Calculated properties

DFT-r2SCAN predicts that Sr4Pt3Au (Pmm2) has a bulk modulus of 54 GPa.

DFT-r2SCAN predicts that thulium titanium germanide (TmTiGe) (P4/nmm, No. 129) has a plasma frequency of 2.84 eV, a rms Fermi velocity of 3.98 ×10⁵ m/s, a resistivity times mean free path of 25.5 ×10⁻¹⁶ Ω m², a lowest plasma frequency of 1.59 eV, a highest plasma frequency of 3.30 eV and a resistivity times mean free path along best axis of 19.3 ×10⁻¹⁶ Ω m².